When PbHf2C MAX phase (in the unit cell of Hf2InC) is calculated with DFT (PBEsol), the density of states within about 0.2 eV of the Fermi level is 0.420 states/eV per atom.

When RuNbO4 (Cmmm) is calculated with DFT (PBE), the density of states within about 0.2 eV of the Fermi level is 0.563 states/eV per atom, the spin polarisation near the Fermi level is -45.49 %, the shear modulus (Hill average) is 79.22 GPa, the Young's modulus (Hill average) is 213.0 GPa and the largest spin moment on one atom is 0.814 μB.

When NbTaN (Cm, #8) (+1.6% [100] uniaxial strain) is calculated with DFT (PBE), the density of states within about 0.2 eV of the Fermi level is 0.379 states/eV per atom, the energy relative to the unstrained cell is 3.395 meV/atom and the uniaxial stress, positive in tension is 5.261 GPa.

When Zn3CuNi2 (P4/mmm, #123) (-2% (110) biaxial strain) is calculated with RPBE, the density of states within about 0.2 eV of the Fermi level is 0.420 states/eV per atom, the energy relative to the unstrained cell is 7.784 meV/atom and the mean in-plane stress, positive in tension is -5.236 GPa.

When BiFePb2O6 (Fm-3m, #225) (under 5 GPa pressure) is calculated with DFT (PBEsol) (remark: not the ground state), the density of states within about 0.2 eV of the Fermi level is 0.276 states/eV per atom, the spin polarisation near the Fermi level is -79.72 % and the largest spin moment on one atom is 2.320 μB.

When a sheet of MoReS4 (+1.6% biaxial strain in its plane) is calculated with DFT (PBEsol), the density of states within about 0.2 eV of the Fermi level is 0.576 states/eV per atom.

When CuAuZn2Ge2 (R3m) (-3% uniaxial strain along [0001], other dimensions held) is calculated with DFT (PBEsol), the density of states within about 0.2 eV of the Fermi level is 0.296 states/eV per atom, the energy relative to the unstrained cell is 7.355 meV/atom and the uniaxial stress, positive in tension is -4.519 GPa.

We ran DFT (PBEsol) on CoFeB (Ima2) (-0.8% biaxial strain in the (001) plane) and found that its density of states within about 0.2 eV of the Fermi level is 0.745 states/eV per atom, its spin polarisation near the Fermi level is -24.21 %, its largest spin moment on one atom is 1.915 μB, its energy relative to the unstrained cell is 1.643 meV/atom and its mean in-plane stress, positive in tension is -3.737 GPa.

When PbIn (Pm-3m, #221) (in the unit cell of LiPb) is calculated with DFT (PBE), the density of states within about 0.2 eV of the Fermi level is 0.468 states/eV per atom, the mean Fermi velocity is 14.03 10⁵ m/s, the elastic constant C11 is 111.2 GPa, the elastic constant C12 is 132.0 GPa and the elastic constant C44 is 38.83 GPa.

When ordered CeCl1.5Br1.5 (Pm, #6) (-3.6% [010] uniaxial strain, lateral dimensions fixed) is calculated with DFT (PBE), the density of states within about 0.2 eV of the Fermi level is 1.464 states/eV per atom, the spin polarisation near the Fermi level is 100 %, the largest spin moment on one atom is 0.984 μB, the energy relative to the unstrained cell is 7.655 meV/atom and the uniaxial stress, positive in tension is -2.360 GPa.

We ran DFT (PBE) on Nb4N5 (I4/m) (-4.5% biaxial strain in the (100) plane) and found that its density of states within about 0.2 eV of the Fermi level is 0.239 states/eV per atom, its energy relative to the unstrained cell is 105.7 meV/atom and its mean in-plane stress, positive in tension is -35.14 GPa.

We ran DFT (PBEsol) on ordered W0.375Mo0.625 (C2/m, #12) (+4.5% shear deformation between [001] and [010]) and found that its density of states within about 0.2 eV of the Fermi level is 0.537 states/eV per atom, its energy relative to the unstrained cell is 14.99 meV/atom and its shear stress is 6.867 GPa.